Simulation summary

1. diamond cubic Si (Fd-3m), Sn on Si's site next to a vacancy of Si, charge +1, spin 1/2, about C2h symmetry, nucleus: Si with 3 Si at 2.34 to 2.39 Å and 1 Sn at 2.89 Å, 3.86 Å from the atom with the most spin, mean of 4 alike: r²SCAN on HSE06 geometries (remark: sensitive to the k-mesh) N↑ − N↓ in the atom's Voronoi cell 0.051 electrons
2. monoclinic HfO2, titanium at the hafnium position, charge -2, spin 1, about C1 symmetry, nucleus: Hf with 7 O at 2.06 to 2.25 Å, 4.02 Å from the atom with the most spin: HSE06 N↑ − N↓ in the atom's Voronoi cell 0.004 electrons, d-projected spin magnetization within the atom's PAW sphere 0.004 electrons
3. 4H-SiC, copper at the silicon position, 4H polytype, charge -1, spin 1, on the hexagonal site of Si, about C3v symmetry, nucleus: Cu with 4 C at 2.00 to 2.03 Å, part of the defect and with the most spin: HSE06 (remark: not fully relaxed) N↑ − N↓ in the atom's Voronoi cell 0.594 electrons, PAW-sphere s spin population of the atom -0.006 electrons, p-orbital spin population in the atom's PAW sphere 0.060 electrons, d-projected spin magnetization within the atom's PAW sphere 0.461 electrons